Calculated properties

Calculations on an In atom (bonded to 6 O; 2.92 Å from the defect) at an O vacancy holding two H (charge 0; as two H on metals; the missing O was bonded to 2 In and 1 Ga; nearest metals Ga at 1.8 Å, In at 2.3 Å, Zn at 2.8 Å, In at 2.9 Å and Zn at 3.5 Å) in a-InGaZnO4 (cooling rate 270 K/ps) with DFT (r2SCAN) (remark: such values missed their lab check, which had only other elements; a learned potential made the glass; includes a lasting rearrangement of the glass) yield a quadrupole coupling constant C_Q of ¹¹⁵In of -151 MHz and an asymmetry parameter η of the electric field gradient tensor of 0.80.
Calculations on an In atom (bonded to 6 O at 2.09 to 2.38 Å) in amorphous 3:1:2 indium-gallium-zinc oxide (quenched, defect-free, sample ID 6) with LAK on r²SCAN geometries (remark: such values missed their lab check, which had only other elements; a learned potential made the glass) yield a quadrupole coupling constant C_Q of ¹¹⁵In of -273 MHz.
Calculations on an In atom (bonded to 5 O and 1 H; to 6 O without the defect; 1.98 Å from the defect) at interstitial H (charge -1; as H on metal; nearest metals In at 1.9 Å, In at 2.0 Å, Ga at 2.8 Å, Ga at 3.0 Å and In at 3.3 Å) in amorphous 2:2:1 indium-gallium-zinc oxide with HSE06 on r²SCAN geometries (remark: such values missed their lab check, which had only other elements; a learned potential made the glass; usually not the lowest form at this charge) yield a quadrupole coupling constant C_Q of ¹¹⁵In of 265 MHz.
With DFT (r2SCAN), we obtain for an In atom (bonded to 5 O at 2.06 to 2.29 Å) in amorphous InZnO_x (In/Zn = 5/1) (quenched, defect-free, sample ID 1) (remark: such values missed their lab check, which had only other elements; a learned potential made the glass) a quadrupole coupling constant C_Q of ¹¹⁵In of -279 MHz and an asymmetry parameter η of the electric field gradient tensor of 0.18.
With HSE06 on r²SCAN geometries, we obtain for an In atom (bonded to 5 O; 3.46 Å from the defect) at an O vacancy holding two H (charge +2; as one H on metal and a hydroxyl; the missing O was bonded to 4 In; nearest metals In at 2.0 Å, In at 2.1 Å, In at 2.7 Å, In at 2.8 Å and In at 3.8 Å) in In2O3 in the amorphous state (remark: such values missed their lab check, which had only other elements; a learned potential made the glass; the sign means little, as η is near 1) a quadrupole coupling constant C_Q of ¹¹⁵In of 197 MHz.
Calculations on an In atom (bonded to 6 O; 3.24 Å from the defect) at an O vacancy holding one H (charge +1; as H on metal; the missing O was bonded to 3 In and 1 Ga; nearest metals In at 2.2 Å, In at 2.3 Å, Zn at 2.8 Å, In at 2.8 Å and Ga at 3.3 Å) in amorphous 4:1:1 indium-gallium-zinc oxide with LAK on r²SCAN geometries (remark: such values missed their lab check, which had only other elements; a learned potential made the glass) yield a quadrupole coupling constant C_Q of ¹¹⁵In of -177 MHz.
With LAK on r²SCAN geometries, we obtain for an In atom (bonded to 5 O and 1 H; to 5 O without the defect; 1.78 Å from the defect) at an O vacancy holding one H (charge -1; as H on metal; the missing O was bonded to 1 In, 1 Ga and 2 Zn; nearest metals In at 1.8 Å, Zn at 2.0 Å, Zn at 2.3 Å, Ga at 2.7 Å and Ga at 3.5 Å) in amorphous 2:1:1 indium-gallium-zinc oxide (remark: such values missed their lab check, which had only other elements; a learned potential made the glass; it may ionize in a larger cell; metals trap two of the electrons, and in HSE06 such forms are almost never as stable as charge +1) a quadrupole coupling constant C_Q of ¹¹⁵In of -303 MHz.
With LAK on r²SCAN geometries, we obtain for an In atom (bonded to 5 O at 2.03 to 2.29 Å) in amorphous InGaO_x (In/Ga = 1/2) (quenched, defect-free, sample ID 1) (remark: such values missed their lab check, which had only other elements; a learned potential made the glass) a quadrupole coupling constant C_Q of ¹¹⁵In of 352 MHz.
With LAK on r²SCAN geometries, we obtain for an In atom (bonded to 5 O; to 6 O without the defect; 3.25 Å from the defect) at an O vacancy holding one H (charge -1; as H on metal; the missing O was bonded to 3 In; nearest metals In at 2.0 Å, In at 2.0 Å, In at 2.2 Å, In at 3.3 Å and In at 3.8 Å) in amorphous In-Zn oxide (In:Zn = 2:1) (remark: such values missed their lab check, which had only other elements; a learned potential made the glass; the structure isn't a minimum in HSE06; it may ionize in a larger cell; metals trap two of the electrons, and in HSE06 such forms are almost never as stable as charge +1; includes a lasting rearrangement of the glass) a quadrupole coupling constant C_Q of ¹¹⁵In of -289 MHz.
With HSE06 on r²SCAN geometries, we obtain for an In atom (bonded to 5 O; 3.22 Å from the defect) at interstitial H (charge -1; as a hydroxyl; nearest metals Zn at 2.5 Å, In at 2.6 Å, In at 2.6 Å, Ga at 2.7 Å and Zn at 2.9 Å) in amorphous 5:1:6 indium-gallium-zinc oxide (remark: such values missed their lab check, which had only other elements; a learned potential made the glass; it may ionize in a larger cell; metals trap two of the electrons, and in HSE06 such forms are almost never as stable as charge +1) a quadrupole coupling constant C_Q of ¹¹⁵In of 234 MHz.
Calculations on an In atom (bonded to 6 O; 3.06 Å from the defect) at interstitial H (charge -1; as H on metal; nearest metals In at 1.8 Å, In at 2.1 Å, In at 3.1 Å, In at 3.5 Å and In at 3.7 Å) in amorphous InGaO_x (In/Ga = 3/1) with LAK on r²SCAN geometries (remark: such values missed their lab check, which had only other elements; a learned potential made the glass; usually not the lowest form at this charge) yield a quadrupole coupling constant C_Q of ¹¹⁵In of 156 MHz.
Calculations on an In atom (bonded to 5 O; 2.60 Å from the defect) at interstitial H (charge -1; as a hydroxyl; nearest metals Ga at 2.4 Å, Ga at 2.4 Å, In at 2.6 Å, In at 2.6 Å and Ga at 3.0 Å) in amorphous In-Ga-Zn oxide (In:Ga:Zn = 1:3:2) with HSE06 on r²SCAN geometries (remark: such values missed their lab check, which had only other elements; a learned potential made the glass; it may ionize in a larger cell; metals trap two of the electrons, and in HSE06 such forms are almost never as stable as charge +1) yield a quadrupole coupling constant C_Q of ¹¹⁵In of 172 MHz.
Calculations on an In atom (bonded to 5 O; 3.06 Å from the defect) at interstitial H (charge -1; as H on metal; nearest metals Zn at 1.6 Å, Zn at 1.7 Å, Ga at 2.3 Å, Zn at 2.8 Å and In at 3.1 Å) in amorphous 1:3:6 indium-gallium-zinc oxide with LAK on r²SCAN geometries (remark: such values missed their lab check, which had only other elements; a learned potential made the glass; usually not the lowest form at this charge) yield a quadrupole coupling constant C_Q of ¹¹⁵In of -142 MHz.
Calculations on an In atom (bonded to 5 O; 3.16 Å from the defect) at interstitial H (charge +1; as a hydroxyl; nearest metals Zn at 2.4 Å, In at 2.5 Å, Zn at 2.6 Å, In at 2.7 Å and Zn at 2.7 Å) in amorphous InZnO_x (In/Zn = 1/1) with LAK on r²SCAN geometries (remark: such values missed their lab check, which had only other elements; a learned potential made the glass; includes a lasting rearrangement of the glass) yield a quadrupole coupling constant C_Q of ¹¹⁵In of -313 MHz.
Calculations on an In atom (bonded to 6 O; 2.51 Å from the defect) at interstitial H (charge +1; as a hydroxyl; nearest metals Zn at 2.2 Å, In at 2.5 Å, In at 2.6 Å, In at 2.7 Å and In at 2.9 Å) in amorphous In-Ga-Zn oxide (In:Ga:Zn = 10:1:1) with DFT (r2SCAN) (remark: such values missed their lab check, which had only other elements; a learned potential made the glass) yield a quadrupole coupling constant C_Q of ¹¹⁵In of 69 MHz and an asymmetry parameter η of the electric field gradient tensor of 0.80.
With DFT (r2SCAN), we obtain for an In atom (bonded to 4 O; to 5 O without the defect; 3.74 Å from the defect) at an O vacancy (charge +2; the missing O was bonded to 2 In, 1 Ga and 1 Zn; nearest metals Zn at 2.0 Å, In at 2.3 Å, In at 2.4 Å, Ga at 2.5 Å and Ga at 2.7 Å) in amorphous 4:2:3 indium-gallium-zinc oxide (remark: such values missed their lab check, which had only other elements; a learned potential made the glass) a quadrupole coupling constant C_Q of ¹¹⁵In of 174 MHz and an asymmetry parameter η of the electric field gradient tensor of 0.67.
Calculations on an In atom (bonded to 5 O; 2.54 Å from the defect) at an O vacancy (charge +2; the missing O was bonded to 3 In and 1 Ga; nearest metals Ga at 2.1 Å, In at 2.5 Å, In at 2.5 Å, In at 2.7 Å and In at 3.3 Å) in amorphous In-Ga-Zn oxide (In:Ga:Zn = 3:1:1) with LAK on r²SCAN geometries (remark: such values missed their lab check, which had only other elements; a learned potential made the glass) yield a quadrupole coupling constant C_Q of ¹¹⁵In of -357 MHz.